[PBEsol] monoclinic C3 Ti2 W2(001) slab in C2/m, no. 12, 5.1 Å slab: DOS near E_F (about ±0.2 eV) = 0.702 states/eV per atom
[rev-vdW-DF2] La2WMoC3 in Cm, (010) surface, 8.5 Å film: DOS near E_F (about ±0.2 eV) = 0.492 states/eV per atom
[r2SCAN] hexagonal Co1 Ge1 Ti1(10-10) slab in P6_3mc, no. 186, 10.3 Å slab: DOS near E_F (about ±0.2 eV) = 0.950 states/eV per atom
[r2SCAN] tetragonal Ca2 Mg1 Sr2(100) slab in I4/mmm, no. 139, 6.2 Å slab: DOS near E_F (about ±0.2 eV) = 1.252 states/eV per atom
[PBEsol] tetragonal Ag2 Bi2 Sr1(100) slab in P4/nmm, no. 129, 9.5 Å slab: DOS near E_F (about ±0.2 eV) = 0.389 states/eV per atom
[HSE06] CaZnAl in Imm2, (100) surface, 9.0 Å film (remark: doubtful): DOS near E_F (about ±0.2 eV) = 0.482 states/eV per atom
[PBEsol] orthorhombic B4 Dy1 Mo1(010) slab in Pbam, no. 55, 11.6 Å slab: DOS near E_F (about ±0.2 eV) = 1.127 states/eV per atom, spin polarization P close to the Fermi level = -71.53 %, largest local spin magnetic moment μ_spin = 4.814 μ_B
[mBEEF] In5 Nb2, thin (100)-oriented layer, approximately 10 Å thick, with Ga on the outermost In sites: DOS near E_F (about ±0.2 eV) = 0.711 states/eV per atom